## α-ThSi2-type lanthanum disilicide in I41/amd, tetragonal
DFT (LDA) results
remark: without LO-TO splitting
ω_max(Γ): 428 cm^-1

## cubic Cs2KIrBr6 in Fm-3m, cubic
AM05 results
hole eff. mass (directional harmonic avg.): 2.776 m₀
Voigt–Reuss–Hill shear modulus: 6.36 GPa
modulus of elasticity (Hill average): 16.63 GPa
C11: 31.78 GPa
C12: 5.57 GPa
C44: 3.74 GPa

## B-vanadium(V) oxide, applied [001]–[010] shear of +4.5%
DFT (PBEsol) results
minimum optical phonon frequency ω_min at the Γ point (imaginary modes negative): 117.7 cm^-1
one-third of the trace of the high-frequency dielectric tensor: 9.055
zero-frequency electronic refractive index (directional average): 3.009
experiment: unstrained V2O5 (Pmmn): electronic permittivity = 4, refractive index = 2.42

## monoclinic Sc2InAl2N5 in C2/m, monoclinic
DFT (PBEsol) results
ΔEf: -1.21 eV/atom

## trigonal SrMg5Sb4 in P-3m1, trigonal
DFT (r2SCAN) results
C13: 21.77 GPa
C33: 80.12 GPa
C44: 18.08 GPa
Voigt-Reuss-Hill Poisson ratio ν_VRH: 0.297
longitudinal sound speed in the polycrystalline material: 4.186 km/s
transverse elastic wave velocity in the polycrystal: 2.250 km/s

## RaGa2H6 in R3m
HSE06+D3(BJ) results
calculated smallest direct gap: 3.220 eV

## tetragonal Fr2MgH4 in I4/mmm, tetragonal
SOGGA results
Debye temperature from elastic constants: 193.4 K

## rhombohedral Ga6AlBi7 in R3m, rhombohedral
PET-MAD-S 1.6 (machine-learned potential) results
ΔEf: -0.03 eV/atom

## orthorhombic Be2CdZnTe2Se2 in Pmm2, orthorhombic
DFT (r2SCAN) results
mean atomic volume: 24.0 Å³/atom

## tetragonal ZnAl2GeN4 in I-42m, tetragonal
vdW-DF2 results
remark: without LO-TO splitting
ω_max(Γ): 667 cm^-1

## rhombohedral AuCrS2 in R-3m, rhombohedral, -2% (10-10) biaxial strain
DFT (r2SCAN) results
magnetic moment per atom: 0.00 μB/atom

## cubic MnHfF6 in Fm-3m, cubic
DFT (PBEsol) results
magnetic moment per atom: 0.62 μB/atom